Computed values

According to scalar-relativistic PBE0, the isolated neutral Al–Sc diatomic system (lowest electronic state found, classical scattering, repulsive part of the potential, vs. center-of-mass energy) (remark: not checked against measurements) has a σm at 100 eV of 3.25 Å², a σm at 300 eV of 1.75 Å², a σm at 1000 eV of 0.759 Å² and a σm at 3000 eV of 0.333 Å².

At the HSE06 on r²SCAN geometries level, an O atom (bonded to 2 Ga and 2 Zn; 3.80 Å from the defect) at interstitial H (charge -1; as H on metal; nearest metals In at 1.8 Å, Zn at 2.2 Å, Zn at 2.9 Å, Zn at 2.9 Å and Ga at 3.1 Å) in In-Ga-Zn oxide (amorphous, 1:3:2 metal atomic ratio) (remark: such values missed their lab check; a learned potential made the glass; usually not the lowest form at this charge; includes a lasting rearrangement of the glass) shows an oxygen-17 quadrupolar coupling C_Q of 4.08 MHz.